First-principles data

WC run on ZrMg (Pm-3m) finished: mean atomic volume = 21 Å^3/atom
DFT-PBE run on rhombohedral GeSnN2 (R-3m) finished: formation energy per atom = 0.6 eV/atom
PW91 run on trigonal VHfTaS6 (P3m1) finished: calculated band-gap energy = 0.0 eV
PET-OMat-S (machine-learned potential) run on tetragonal GaSc4N5 (I4/m) (remark: without LO-TO splitting) finished: highest Γ-point phonon frequency = 553 cm-1